Relaxed structures from a DFT study of the reaction O-SiH2Me* + H2O → O-SiHMe(OH)* + H2 (co-reactant's ligand exchange; following O-H* + SiH3Me → O-SiH2Me* + H2; the grafted Si is bonded to one O of the surface) on α-cristobalite SiO2(101) with 4.9 single silanols per nm²

They can include metastable forms, forms that only their symmetry keeps from distorting, and reference structures, such as a clean host or a free molecule. Many lattices were held, and may come from another functional. Learned potentials proposed many of the starting structures, and made any amorphous part.

A slab (1 C, 22 H, 65 O and 33 Si atoms), relaxed in r2SCAN+rVV10 with the first 40 atoms held:
121
Lattice="12.8567 0 0 -2.0524 12.6918 0 0 0 25" pbc="T T F"
H 7.08 2.814 6
H 3.353 5.987 6
H -0.375 9.16 6
H 8.755 12.333 6
H 1.73 0.184 6.474
H 10.859 3.357 6.474
H 7.132 6.53 6.474
H 3.405 9.703 6.474
O 5.86 1.102 7.332
O 2.133 4.275 7.332
O 11.262 7.448 7.332
O 7.535 10.621 7.332
Si 6.589 2.542 7.355
Si 2.862 5.715 7.355
Si -0.866 8.888 7.355
Si 8.264 12.061 7.355
Si 2.254 0.294 7.843
O 9.266 0.518 7.774
Si 11.383 3.467 7.843
O 5.539 3.691 7.774
Si 7.656 6.64 7.843
O 1.812 6.864 7.774
Si 3.929 9.813 7.843
O 10.942 10.037 7.774
O 0 2.816 7.898
O 9.129 5.989 7.898
O 5.402 9.162 7.898
O 1.675 12.335 7.898
Si 5.232 0.017 8.345
O 2.383 1.84 8.29
Si 1.505 3.19 8.345
O 11.512 5.013 8.29
Si 10.634 6.363 8.345
O 7.785 8.186 8.29
Si 6.907 9.536 8.345
O 4.058 11.358 8.29
O 7.806 2.577 8.414
O 4.078 5.75 8.414
O 0.351 8.923 8.414
O 9.48 12.096 8.414
Si 10.776 11.238 8.847
Si 9.109 1.72 8.853
O 10.409 2.678 8.865
Si 5.379 4.893 8.856
O 6.681 5.849 8.864
Si 1.65 8.065 8.854
O 2.953 9.021 8.866
O -0.772 12.187 8.868
O 5.23 0.631 9.837
O 1.535 3.835 9.821
O 10.672 7.012 9.818
O 6.927 10.186 9.822
O 10.525 10.658 10.332
O 8.943 1.148 10.356
O 5.199 4.327 10.359
O 1.457 7.489 10.352
O 0.145 2.124 11.24
O 9.23 5.321 11.206
O 5.483 8.507 11.218
Si 4.604 0.422 11.31
Si 0.888 3.565 11.269
Si 10.004 6.743 11.254
Si 6.271 9.921 11.267
O 1.768 11.696 11.361
O 3.605 1.641 11.648
O -0.164 4.748 11.605
O 8.971 7.936 11.593
O 5.253 11.119 11.639
Si 11.057 10.826 11.849
Si 9.445 1.36 11.884
Si 5.686 4.537 11.892
Si 1.937 7.68 11.887
O -0.334 10.167 11.979
O 10.917 0.752 12.129
O 7.162 3.926 12.125
O 3.418 7.079 12.111
O 9.545 2.924 12.27
O 5.808 6.105 12.271
O 2.04 9.238 12.3
O -1.641 12.378 12.266
O 5.814 0.462 12.385
Si 12.474 1.09 12.381
O 2.047 3.623 12.391
Si 8.709 4.301 12.361
O 11.163 6.761 12.384
Si 4.958 7.475 12.362
O 7.438 9.93 12.386
Si 1.171 10.599 12.391
Si -0.382 5.882 12.742
Si 8.749 9.055 12.744
O 8.4 0.571 12.832
Si 3.365 2.769 12.797
O 0.899 6.867 12.831
O 10.029 10.044 12.83
Si 5.07 12.28 12.752
O 4.646 3.763 12.854
O -0.137 1.764 13.843
O 8.936 5.014 13.813
O 5.152 8.19 13.817
O 1.246 11.208 13.878
H 0.77 1.713 14.186
O 3.006 2.108 14.223
H 9.842 4.968 14.154
O -0.747 5.182 14.168
H 6.052 8.172 14.172
O 8.41 8.33 14.163
O 4.807 11.63 14.227
H 8.731 7.428 14.285
H 4.808 10.667 14.296
H -0.334 4.333 14.364
H 3.674 1.532 14.668
H -1.286 9.495 14.804
H 0.153 8.463 14.909
H 3.362 12.652 15.025
C -0.363 9.317 15.361
Si 0.729 10.818 15.403
O 4.844 0.604 15.481
H 0.001 11.992 15.936
H 5.44 1.108 16.045
H 1.929 10.552 16.23
H -0.638 9.033 16.382

A slab (1 C, 22 H, 65 O and 33 Si atoms), relaxed in r2SCAN+rVV10 with the first 40 atoms held:
121
Lattice="12.8567 0 0 -2.0524 12.6918 0 0 0 25" pbc="T T F"
H 7.08 2.814 6
H 3.353 5.987 6
H -0.375 9.16 6
H 8.755 12.333 6
H 1.73 0.184 6.474
H 10.859 3.357 6.474
H 7.132 6.53 6.474
H 3.405 9.703 6.474
O 5.86 1.102 7.332
O 2.133 4.275 7.332
O 11.262 7.448 7.332
O 7.535 10.621 7.332
Si 6.589 2.542 7.355
Si 2.862 5.715 7.355
Si -0.866 8.888 7.355
Si 8.264 12.061 7.355
Si 2.254 0.294 7.843
O 9.266 0.518 7.774
Si 11.383 3.467 7.843
O 5.539 3.691 7.774
Si 7.656 6.64 7.843
O 1.812 6.864 7.774
Si 3.929 9.813 7.843
O 10.942 10.037 7.774
O 0 2.816 7.898
O 9.129 5.989 7.898
O 5.402 9.162 7.898
O 1.675 12.335 7.898
Si 5.232 0.017 8.345
O 2.383 1.84 8.29
Si 1.505 3.19 8.345
O 11.512 5.013 8.29
Si 10.634 6.363 8.345
O 7.785 8.186 8.29
Si 6.907 9.536 8.345
O 4.058 11.358 8.29
O 7.806 2.577 8.414
O 4.078 5.75 8.414
O 0.351 8.923 8.414
O 9.48 12.096 8.414
Si 10.773 11.237 8.848
Si 9.109 1.72 8.852
O 10.409 2.677 8.866
Si 5.379 4.893 8.855
O 6.681 5.849 8.864
Si 1.651 8.065 8.854
O 2.953 9.022 8.866
O -0.773 12.185 8.869
O 5.235 0.629 9.841
O 1.533 3.826 9.828
O 10.676 7.015 9.816
O 6.928 10.185 9.823
O 10.506 10.649 10.326
O 8.937 1.146 10.352
O 5.205 4.325 10.357
O 1.466 7.484 10.351
O 9.25 5.303 11.197
O 5.497 8.498 11.221
Si 4.613 0.402 11.313
O 0.161 2.106 11.253
Si 0.896 3.551 11.282
Si 10.011 6.732 11.251
Si 6.284 9.913 11.271
O 1.775 11.679 11.343
O -0.153 4.73 11.635
O 8.967 7.912 11.596
O 3.613 1.616 11.672
O 5.263 11.105 11.655
Si 11.059 10.799 11.837
Si 9.452 1.349 11.877
Si 5.705 4.533 11.886
Si 1.953 7.674 11.886
O -0.329 10.138 11.917
O 10.92 0.725 12.102
O 7.179 3.918 12.116
O 3.433 7.073 12.111
O 9.563 2.911 12.269
O 5.825 6.099 12.271
O 2.054 9.233 12.296
O -1.635 12.351 12.255
O 5.814 0.436 12.4
Si 12.474 1.059 12.374
O 2.058 3.6 12.405
Si 8.728 4.288 12.355
O 11.173 6.754 12.375
Si 4.973 7.467 12.365
O 7.455 9.92 12.387
Si 1.16 10.577 12.361
Si 8.759 9.034 12.746
O 8.406 0.567 12.829
Si 3.389 2.763 12.802
O 4.665 3.757 12.847
Si -0.371 5.887 12.751
O 0.917 6.862 12.828
O 10.048 10.011 12.829
Si 5.083 12.269 12.763
O 8.956 5.006 13.804
O 5.17 8.176 13.822
O 1.143 11.178 13.844
O -0.169 1.709 13.85
H 9.861 4.953 14.148
H 0.747 1.769 14.158
O -0.751 5.23 14.192
H 6.073 8.152 14.173
O 8.411 8.306 14.161
O 4.829 11.633 14.246
O 3.05 2.131 14.25
H 8.715 7.396 14.269
H 4.893 10.674 14.34
H -0.226 4.488 14.51
H 3.687 1.522 14.686
H 3.388 12.647 15.146
O 4.534 0.151 15.439
Si 1.502 11.512 15.399
H 1.507 0.091 15.83
H 1.419 3.486 15.85
H 2.234 10.352 15.957
H 0.793 3.521 16.256
H -0.74 11.091 16.295
C -0.044 11.933 16.303
H 0.164 12.198 17.342

A slab (1 C, 22 H, 65 O and 33 Si atoms), relaxed in r2SCAN+rVV10 with the first 40 atoms held:
121
Lattice="12.8567 0 0 -2.0524 12.6918 0 0 0 25" pbc="T T F"
H 7.08 2.814 6
H 3.353 5.987 6
H -0.375 9.16 6
H 8.755 12.333 6
H 1.73 0.184 6.474
H 10.859 3.357 6.474
H 7.132 6.53 6.474
H 3.405 9.703 6.474
O 5.86 1.102 7.332
O 2.133 4.275 7.332
O 11.262 7.448 7.332
O 7.535 10.621 7.332
Si 6.589 2.542 7.355
Si 2.862 5.715 7.355
Si -0.866 8.888 7.355
Si 8.264 12.061 7.355
Si 2.254 0.294 7.843
O 9.266 0.518 7.774
Si 11.383 3.467 7.843
O 5.539 3.691 7.774
Si 7.656 6.64 7.843
O 1.812 6.864 7.774
Si 3.929 9.813 7.843
O 10.942 10.037 7.774
O 0 2.816 7.898
O 9.129 5.989 7.898
O 5.402 9.162 7.898
O 1.675 12.335 7.898
Si 5.232 0.017 8.345
O 2.383 1.84 8.29
Si 1.505 3.19 8.345
O 11.512 5.013 8.29
Si 10.634 6.363 8.345
O 7.785 8.186 8.29
Si 6.907 9.536 8.345
O 4.058 11.358 8.29
O 7.806 2.577 8.414
O 4.078 5.75 8.414
O 0.351 8.923 8.414
O 9.48 12.096 8.414
Si 10.776 11.238 8.848
Si 9.109 1.72 8.854
O 10.409 2.677 8.865
Si 5.379 4.893 8.856
O 6.681 5.849 8.865
Si 1.65 8.065 8.853
O 2.954 9.021 8.867
O -0.772 12.187 8.869
O 5.229 0.629 9.838
O 1.537 3.836 9.82
O 10.676 7.012 9.819
O 6.925 10.183 9.824
O 1.454 7.486 10.35
O 10.523 10.662 10.334
O 8.943 1.151 10.359
O 5.197 4.33 10.36
O 0.148 2.12 11.234
O 9.225 5.323 11.206
O 5.474 8.51 11.225
Si 4.605 0.423 11.313
Si 0.887 3.563 11.266
Si 10.003 6.743 11.254
Si 6.269 9.921 11.27
O 1.769 11.698 11.365
O 3.606 1.643 11.647
O -0.169 4.743 11.598
O 8.972 7.937 11.59
O 5.255 11.122 11.642
Si 9.442 1.365 11.888
Si 5.681 4.542 11.894
Si 1.931 7.678 11.885
Si 11.054 10.828 11.852
O -0.336 10.172 11.979
O 10.916 0.761 12.136
O 7.156 3.931 12.132
O 3.411 7.077 12.113
O 9.54 2.929 12.277
O 5.802 6.11 12.276
O 2.034 9.236 12.296
O -1.646 12.379 12.273
O 5.816 0.464 12.387
Si 12.474 1.094 12.382
O 2.043 3.622 12.39
Si 8.703 4.306 12.364
O 11.159 6.755 12.386
Si 4.949 7.477 12.367
O 7.435 9.923 12.391
Si 1.169 10.6 12.392
Si -0.385 5.875 12.739
Si 8.749 9.051 12.746
O 8.401 0.573 12.838
Si 3.362 2.771 12.796
O 0.893 6.864 12.827
O 10.025 10.045 12.831
Si 5.071 12.281 12.757
O 4.639 3.769 12.855
O -0.13 1.777 13.839
O 8.933 5.024 13.813
O 5.137 8.191 13.823
O 1.249 11.205 13.881
H 0.783 1.737 14.17
O 2.999 2.109 14.221
H 9.839 4.977 14.154
O -0.741 5.163 14.161
H 6.037 8.177 14.18
O 8.422 8.318 14.163
O 4.806 11.629 14.23
H -0.36 4.291 14.325
H 8.714 7.402 14.258
H 4.793 10.665 14.292
H 3.665 1.531 14.667
H -1.252 9.463 14.785
H 0.188 8.438 14.926
H 3.36 12.653 15.034
C -0.338 9.294 15.361
Si 0.747 10.8 15.407
O 4.828 0.596 15.485
H 0.016 11.964 15.957
H 5.399 1.072 16.095
H 1.955 10.533 16.222
H -0.631 9.02 16.38

A slab (1 C, 22 H, 65 O and 33 Si atoms), relaxed in r2SCAN+rVV10 with the first 40 atoms held:
121
Lattice="12.8567 0 0 -2.0524 12.6918 0 0 0 25" pbc="T T F"
H 7.08 2.814 6
H 3.353 5.987 6
H -0.375 9.16 6
H 8.755 12.333 6
H 1.73 0.184 6.474
H 10.859 3.357 6.474
H 7.132 6.53 6.474
H 3.405 9.703 6.474
O 5.86 1.102 7.332
O 2.133 4.275 7.332
O 11.262 7.448 7.332
O 7.535 10.621 7.332
Si 6.589 2.542 7.355
Si 2.862 5.715 7.355
Si -0.866 8.888 7.355
Si 8.264 12.061 7.355
Si 2.254 0.294 7.843
O 9.266 0.518 7.774
Si 11.383 3.467 7.843
O 5.539 3.691 7.774
Si 7.656 6.64 7.843
O 1.812 6.864 7.774
Si 3.929 9.813 7.843
O 10.942 10.037 7.774
O 0 2.816 7.898
O 9.129 5.989 7.898
O 5.402 9.162 7.898
O 1.675 12.335 7.898
Si 5.232 0.017 8.345
O 2.383 1.84 8.29
Si 1.505 3.19 8.345
O 11.512 5.013 8.29
Si 10.634 6.363 8.345
O 7.785 8.186 8.29
Si 6.907 9.536 8.345
O 4.058 11.358 8.29
O 7.806 2.577 8.414
O 4.078 5.75 8.414
O 0.351 8.923 8.414
O 9.48 12.096 8.414
Si 10.776 11.238 8.848
Si 9.109 1.72 8.854
O 10.409 2.677 8.866
Si 5.379 4.893 8.856
O 6.681 5.849 8.865
Si 1.65 8.065 8.853
O 2.953 9.021 8.867
O -0.772 12.187 8.869
O 5.23 0.629 9.838
O 1.535 3.835 9.821
O 10.673 7.012 9.819
O 6.924 10.184 9.824
O 10.525 10.658 10.333
O 8.943 1.148 10.357
O 5.199 4.328 10.36
O 1.456 7.486 10.35
O 0.153 2.118 11.24
O 9.231 5.319 11.208
O 5.484 8.506 11.226
Si 4.608 0.421 11.313
Si 0.89 3.562 11.27
Si 10.004 6.741 11.255
Si 6.273 9.92 11.272
O 1.775 11.694 11.367
O 3.607 1.639 11.65
O -0.166 4.741 11.608
O 8.971 7.932 11.595
O 5.254 11.115 11.65
Si 11.06 10.822 11.849
Si 9.447 1.358 11.885
Si 5.687 4.537 11.893
Si 1.938 7.676 11.885
O -0.33 10.165 11.974
O 10.92 0.752 12.129
O 7.162 3.925 12.126
O 3.418 7.074 12.109
O 9.546 2.923 12.273
O 5.809 6.104 12.276
O 2.042 9.233 12.299
O -1.638 12.374 12.268
O 5.82 0.466 12.386
Si 12.478 1.086 12.381
O 2.049 3.622 12.391
Si 8.71 4.299 12.363
O 11.164 6.758 12.384
Si 4.957 7.472 12.367
O 7.442 9.927 12.389
Si 1.174 10.595 12.392
Si -0.382 5.879 12.742
Si 8.753 9.051 12.747
O 8.406 0.568 12.836
Si 3.367 2.769 12.797
O 0.901 6.862 12.828
O 10.034 10.039 12.831
Si 5.072 12.282 12.759
O 4.648 3.763 12.855
O -0.133 1.76 13.843
O 8.937 5.011 13.815
O 5.144 8.183 13.824
O 1.247 11.198 13.882
H 0.778 1.718 14.178
O 3.007 2.108 14.222
H 9.843 4.962 14.157
O -0.747 5.18 14.169
H 6.042 8.164 14.184
O 8.422 8.325 14.166
O 4.804 11.637 14.235
H 8.73 7.416 14.276
H 4.803 10.674 14.304
H -0.337 4.329 14.362
H 3.674 1.531 14.669
H -1.21 9.4 14.782
H 0.257 8.422 14.973
H 3.369 12.661 15.047
C -0.303 9.271 15.378
Si 0.737 10.807 15.408
O 4.825 0.596 15.493
H -0.032 11.962 15.927
H 5.376 1.066 16.125
H 1.942 10.587 16.242
H -0.605 9.011 16.398

A slab (1 C, 22 H, 65 O and 33 Si atoms), relaxed in r2SCAN+rVV10 with the first 40 atoms held:
121
Lattice="12.8567 0 0 -2.0524 12.6918 0 0 0 25" pbc="T T F"
H 7.08 2.814 6
H 3.353 5.987 6
H -0.375 9.16 6
H 8.755 12.333 6
H 1.73 0.184 6.474
H 10.859 3.357 6.474
H 7.132 6.53 6.474
H 3.405 9.703 6.474
O 5.86 1.102 7.332
O 2.133 4.275 7.332
O 11.262 7.448 7.332
O 7.535 10.621 7.332
Si 6.589 2.542 7.355
Si 2.862 5.715 7.355
Si -0.866 8.888 7.355
Si 8.264 12.061 7.355
Si 2.254 0.294 7.843
O 9.266 0.518 7.774
Si 11.383 3.467 7.843
O 5.539 3.691 7.774
Si 7.656 6.64 7.843
O 1.812 6.864 7.774
Si 3.929 9.813 7.843
O 10.942 10.037 7.774
O 0 2.816 7.898
O 9.129 5.989 7.898
O 5.402 9.162 7.898
O 1.675 12.335 7.898
Si 5.232 0.017 8.345
O 2.383 1.84 8.29
Si 1.505 3.19 8.345
O 11.512 5.013 8.29
Si 10.634 6.363 8.345
O 7.785 8.186 8.29
Si 6.907 9.536 8.345
O 4.058 11.358 8.29
O 7.806 2.577 8.414
O 4.078 5.75 8.414
O 0.351 8.923 8.414
O 9.48 12.096 8.414
Si 9.099 1.721 8.841
O 10.413 2.664 8.871
Si 5.384 4.894 8.851
O 6.683 5.852 8.865
Si 1.651 8.064 8.856
O 2.954 9.02 8.866
Si 10.777 11.238 8.853
O -0.774 12.191 8.869
O 5.256 0.636 9.84
O 1.521 3.793 9.844
O 10.683 7.007 9.82
O 6.951 10.184 9.819
O 8.81 1.16 10.325
O 5.24 4.315 10.353
O 1.467 7.482 10.353
O 10.549 10.675 10.351
O 9.373 5.219 11.217
O 5.554 8.444 11.189
Si 4.659 0.352 11.314
O 0.194 2.077 11.337
Si 0.931 3.524 11.322
Si 10.068 6.684 11.27
Si 6.312 9.874 11.263
O 1.818 11.629 11.27
O 8.985 7.823 11.639
O 5.269 11.041 11.644
O 3.647 1.545 11.721
O -0.112 4.693 11.703
O 10.879 0.601 11.816
Si 9.407 1.265 11.816
Si 5.778 4.509 11.87
Si 1.983 7.652 11.882
Si 11.077 10.793 11.876
O -0.296 10.177 11.989
O 7.257 3.898 12.092
O 3.47 7.05 12.065
Si 12.357 0.999 12.325
O 9.609 2.801 12.307
O 5.869 6.068 12.279
Si 5.009 7.434 12.341
O 2.077 9.209 12.304
O 5.843 0.355 12.416
O 2.137 3.573 12.398
Si 8.812 4.217 12.368
O 11.238 6.74 12.379
O 7.489 9.874 12.371
Si 1.226 10.579 12.354
O -1.68 12.338 12.367
O 8.43 0.479 12.827
Si 3.463 2.741 12.795
O 4.754 3.71 12.827
Si -0.323 5.867 12.813
O 0.977 6.832 12.845
Si 8.78 8.981 12.756
O 10.077 9.948 12.828
Si 5.1 12.171 12.797
O 12.264 1.613 13.844
O 9.041 4.912 13.824
O 5.18 8.159 13.792
O 1.35 11.263 13.796
H 11.485 2.166 13.983
H 9.959 4.954 14.142
H 6.074 8.144 14.165
O 8.417 8.297 14.188
O 3.165 2.194 14.299
O -0.712 5.247 14.25
H 8.762 7.411 14.35
H 4.843 10.533 14.285
O 4.925 11.494 14.253
H 3.794 1.598 14.723
H -0.07 4.65 14.727
H 0.487 2.655 14.965
H 1.771 3.378 15.314
H -1.027 12.584 15.277
O 0.814 3.441 15.436
Si 1.161 11.466 15.409
H -1.219 10.847 15.56
C -0.622 11.726 15.822
H 1.967 12.663 15.779
H 1.733 10.296 16.116
H -0.751 11.912 16.892

A slab (1 C, 22 H, 65 O and 33 Si atoms), relaxed in r2SCAN+rVV10 with the first 40 atoms held:
121
Lattice="12.8567 0 0 -2.0524 12.6918 0 0 0 25" pbc="T T F"
H 7.08 2.814 6
H 3.353 5.987 6
H -0.375 9.16 6
H 8.755 12.333 6
H 1.73 0.184 6.474
H 10.859 3.357 6.474
H 7.132 6.53 6.474
H 3.405 9.703 6.474
O 5.86 1.102 7.332
O 2.133 4.275 7.332
O 11.262 7.448 7.332
O 7.535 10.621 7.332
Si 6.589 2.542 7.355
Si 2.862 5.715 7.355
Si -0.866 8.888 7.355
Si 8.264 12.061 7.355
Si 2.254 0.294 7.843
O 9.266 0.518 7.774
Si 11.383 3.467 7.843
O 5.539 3.691 7.774
Si 7.656 6.64 7.843
O 1.812 6.864 7.774
Si 3.929 9.813 7.843
O 10.942 10.037 7.774
O 0 2.816 7.898
O 9.129 5.989 7.898
O 5.402 9.162 7.898
O 1.675 12.335 7.898
Si 5.232 0.017 8.345
O 2.383 1.84 8.29
Si 1.505 3.19 8.345
O 11.512 5.013 8.29
Si 10.634 6.363 8.345
O 7.785 8.186 8.29
Si 6.907 9.536 8.345
O 4.058 11.358 8.29
O 7.806 2.577 8.414
O 4.078 5.75 8.414
O 0.351 8.923 8.414
O 9.48 12.096 8.414
Si 9.1 1.718 8.847
Si 5.383 4.894 8.85
O 10.411 2.667 8.868
O 6.682 5.851 8.866
Si 1.652 8.067 8.854
O 2.954 9.022 8.867
Si 10.775 11.238 8.851
O -0.774 12.19 8.869
O 5.265 0.643 9.837
O 10.691 7.013 9.819
O 6.945 10.189 9.818
O 1.514 3.779 9.852
O 8.841 1.138 10.327
O 10.541 10.653 10.338
O 5.219 4.324 10.354
O 1.472 7.494 10.356
O 9.341 5.26 11.207
O 5.529 8.482 11.204
Si 4.66 0.381 11.307
Si 0.927 3.554 11.338
Si 10.055 6.712 11.265
Si 6.303 9.905 11.264
O 1.786 11.678 11.274
O 0.188 2.124 11.441
O 8.983 7.865 11.62
O 5.269 11.083 11.64
O 3.654 1.591 11.691
O -0.087 4.759 11.691
Si 9.432 1.285 11.825
O 10.894 0.608 11.864
Si 5.769 4.536 11.866
Si 1.984 7.692 11.881
Si 11.071 10.804 11.858
O -0.304 10.167 11.971
O 7.24 3.916 12.074
O 3.459 7.075 12.091
O 9.603 2.839 12.24
Si 8.798 4.232 12.343
O 5.862 6.097 12.263
O 2.089 9.254 12.289
Si 1.205 10.607 12.336
O -1.66 12.347 12.315
O 5.826 0.375 12.424
Si 12.361 1.011 12.414
O 2.147 3.633 12.408
O 11.215 6.763 12.392
Si 5.002 7.461 12.351
O 7.478 9.9 12.375
Si 8.773 9.011 12.748
O 8.419 0.529 12.829
Si 3.468 2.777 12.767
O 4.748 3.749 12.842
Si -0.323 5.919 12.801
O 10.07 9.976 12.829
Si 5.105 12.212 12.797
O 0.955 6.912 12.855
O 9.014 4.92 13.807
O 5.177 8.167 13.811
O 1.305 11.282 13.803
O 12.2 1.513 13.93
H 9.913 4.863 14.164
H 6.082 8.192 14.158
O 8.416 8.31 14.176
O 3.174 2.17 14.263
O -0.664 5.292 14.255
H 8.753 7.416 14.316
H 4.784 10.581 14.284
O 4.944 11.532 14.255
H -0.055 2.125 14.393
H 3.55 1.312 14.489
H -0.036 4.657 14.648
H -0.161 8.721 14.889
H 1.808 2.916 15.07
H -1.261 10.082 15.159
O 0.923 3.257 15.33
Si 1.105 10.776 15.363
C -0.332 9.616 15.498
H 2.359 10.129 15.82
H 0.892 12.017 16.155
H 0.841 3.105 16.277
H -0.473 9.29 16.533

A slab (1 C, 20 H, 64 O and 33 Si atoms), relaxed in r2SCAN+rVV10 with the first 40 atoms held:
118
Lattice="12.8567 0 0 -2.0524 12.6918 0 0 0 25" pbc="T T F"
H 7.08 2.814 6
H 3.353 5.987 6
H -0.375 9.16 6
H 8.755 12.333 6
H 1.73 0.184 6.474
H 10.859 3.357 6.474
H 7.132 6.53 6.474
H 3.405 9.703 6.474
O 5.86 1.102 7.332
O 2.133 4.275 7.332
O 11.262 7.448 7.332
O 7.535 10.621 7.332
Si 6.589 2.542 7.355
Si 2.862 5.715 7.355
Si -0.866 8.888 7.355
Si 8.264 12.061 7.355
Si 2.254 0.294 7.843
O 9.266 0.518 7.774
Si 11.383 3.467 7.843
O 5.539 3.691 7.774
Si 7.656 6.64 7.843
O 1.812 6.864 7.774
Si 3.929 9.813 7.843
O 10.942 10.037 7.774
O 0 2.816 7.898
O 9.129 5.989 7.898
O 5.402 9.162 7.898
O 1.675 12.335 7.898
Si 5.232 0.017 8.345
O 2.383 1.84 8.29
Si 1.505 3.19 8.345
O 11.512 5.013 8.29
Si 10.634 6.363 8.345
O 7.785 8.186 8.29
Si 6.907 9.536 8.345
O 4.058 11.358 8.29
O 7.806 2.577 8.414
O 4.078 5.75 8.414
O 0.351 8.923 8.414
O 9.48 12.096 8.414
Si 9.104 1.719 8.849
Si 10.774 11.238 8.847
O 10.411 2.67 8.868
Si 5.381 4.893 8.853
O 6.682 5.85 8.865
Si 1.651 8.066 8.853
O 2.954 9.021 8.867
O -0.774 12.188 8.871
O 5.244 0.636 9.839
O 1.536 3.797 9.841
O 10.686 7.011 9.82
O 6.944 10.185 9.82
O 8.886 1.145 10.34
O 10.518 10.658 10.333
O 5.213 4.325 10.355
O 1.46 7.492 10.353
O 9.308 5.269 11.202
O 5.517 8.491 11.213
Si 4.635 0.39 11.316
O 0.168 2.11 11.328
Si 0.934 3.54 11.313
Si 10.039 6.711 11.26
Si 6.295 9.912 11.267
O 1.774 11.674 11.296
O 8.98 7.875 11.616
O 5.274 11.1 11.635
O 3.629 1.599 11.687
O -0.104 4.732 11.656
Si 11.06 10.791 11.847
Si 9.421 1.314 11.856
Si 5.733 4.536 11.877
Si 1.969 7.681 11.879
O -0.32 10.15 11.941
O 10.89 0.65 11.996
O 7.209 3.917 12.09
O 3.446 7.07 12.081
O 9.582 2.869 12.272
O 5.849 6.101 12.262
O 2.065 9.239 12.3
Si 1.183 10.595 12.343
O -1.665 12.337 12.312
O 5.821 0.382 12.41
Si 12.413 1.033 12.363
O 2.105 3.579 12.422
Si 8.759 4.256 12.352
O 11.203 6.746 12.384
Si 4.986 7.462 12.353
O 7.473 9.904 12.378
O 8.403 0.549 12.841
Si 3.45 2.753 12.819
O 4.703 3.767 12.846
Si -0.335 5.89 12.764
O 0.942 6.879 12.842
Si 8.764 9.01 12.751
O 10.059 9.983 12.833
Si 5.091 12.224 12.797
O 12.568 1.721 13.838
O 8.978 4.968 13.805
O 5.142 8.165 13.815
O 1.234 11.254 13.811
H 9.881 4.928 14.153
O -0.697 5.228 14.21
H 6.038 8.197 14.178
O 8.422 8.305 14.177
O 3.332 2.147 14.312
H 8.713 7.391 14.292
H 4.712 10.607 14.287
O 4.962 11.537 14.253
H 2.688 1.45 14.462
H -0.173 4.47 14.487
H 12.195 1.244 14.585
H 0.235 8.514 14.959
H -1.177 9.581 14.959
C -0.22 9.38 15.45
Si 0.911 10.848 15.377
H 0.279 12.045 15.991
H 2.193 10.575 16.066
H -0.425 9.103 16.488

A slab (1 C, 20 H, 65 O and 33 Si atoms), relaxed in r2SCAN+rVV10 with the first 40 atoms held:
119
Lattice="12.8567 0 0 -2.0524 12.6918 0 0 0 25" pbc="T T F"
H 7.08 2.814 6
H 3.353 5.987 6
H -0.375 9.16 6
H 8.755 12.333 6
H 1.73 0.184 6.474
H 10.859 3.357 6.474
H 7.132 6.53 6.474
H 3.405 9.703 6.474
O 5.86 1.102 7.332
O 2.133 4.275 7.332
O 11.262 7.448 7.332
O 7.535 10.621 7.332
Si 6.589 2.542 7.355
Si 2.862 5.715 7.355
Si -0.866 8.888 7.355
Si 8.264 12.061 7.355
Si 2.254 0.294 7.843
O 9.266 0.518 7.774
Si 11.383 3.467 7.843
O 5.539 3.691 7.774
Si 7.656 6.64 7.843
O 1.812 6.864 7.774
Si 3.929 9.813 7.843
O 10.942 10.037 7.774
O 0 2.816 7.898
O 9.129 5.989 7.898
O 5.402 9.162 7.898
O 1.675 12.335 7.898
Si 5.232 0.017 8.345
O 2.383 1.84 8.29
Si 1.505 3.19 8.345
O 11.512 5.013 8.29
Si 10.634 6.363 8.345
O 7.785 8.186 8.29
Si 6.907 9.536 8.345
O 4.058 11.358 8.29
O 7.806 2.577 8.414
O 4.078 5.75 8.414
O 0.351 8.923 8.414
O 9.48 12.096 8.414
Si 10.773 11.237 8.848
Si 9.109 1.72 8.853
O 10.41 2.677 8.865
Si 5.379 4.894 8.854
O 6.681 5.849 8.865
Si 1.651 8.065 8.855
O 2.953 9.022 8.867
O -0.772 12.184 8.87
O 5.232 0.626 9.842
O 1.543 3.831 9.823
O 10.679 7.012 9.818
O 6.925 10.183 9.824
O 10.497 10.662 10.33
O 8.947 1.15 10.358
O 5.197 4.326 10.357
O 1.463 7.485 10.352
O 0.167 2.099 11.228
O 9.237 5.311 11.196
O 5.487 8.503 11.226
Si 4.613 0.403 11.316
Si 0.895 3.548 11.268
Si 10.011 6.733 11.252
Si 6.28 9.914 11.273
O 1.78 11.676 11.353
O -0.164 4.721 11.608
O 8.974 7.92 11.594
O 3.609 1.615 11.671
O 5.264 11.111 11.655
Si 11.051 10.807 11.841
Si 9.451 1.361 11.885
Si 5.691 4.536 11.888
Si 1.939 7.669 11.891
O -0.337 10.147 11.906
O 10.923 0.752 12.131
O 7.167 3.922 12.116
O 3.422 7.076 12.116
O 9.552 2.924 12.278
O 5.812 6.101 12.274
O 2.035 9.227 12.306
O -1.642 12.358 12.271
O 5.816 0.444 12.401
Si 12.483 1.075 12.373
O 2.051 3.602 12.395
Si 8.712 4.299 12.356
O 11.169 6.742 12.381
Si 4.962 7.471 12.37
O 7.452 9.92 12.388
Si 1.151 10.577 12.364
Si -0.378 5.861 12.742
Si 8.758 9.036 12.749
O 8.408 0.571 12.834
Si 3.377 2.763 12.8
O 4.653 3.757 12.849
O 0.903 6.845 12.825
O 10.043 10.018 12.835
Si 5.083 12.274 12.765
O -0.12 1.763 13.831
O 8.932 5.026 13.803
O 5.163 8.181 13.825
O 1.12 11.175 13.848
H 0.804 1.782 14.128
O 3.02 2.125 14.242
H 9.833 4.97 14.156
O -0.741 5.154 14.165
H 6.064 8.148 14.181
O 8.411 8.303 14.161
O 4.823 11.634 14.245
H -0.366 4.281 14.332
H 8.703 7.388 14.26
H 4.905 10.677 14.34
H 3.655 1.519 14.683
H 3.373 12.644 15.149
O 4.518 0.145 15.439
Si 1.492 11.503 15.401
H 1.531 0.114 15.899
H 2.231 10.343 15.95
H -0.769 11.091 16.248
C -0.049 11.911 16.317
H 0.154 12.1 17.375
